Computed values

## PbSbAsO6 (P312)
MACE-MPA-0 (machine-learned potential) results
volume: 14 Å³ per atom